LDA gives neutral oxygen at an interstitial site in InGa2P3 [P2] (24-atom cell, from the pure elements) (remark: doubtful: it includes the strain energy of another functional's geometry) a formation energy E_f of -1.81 eV.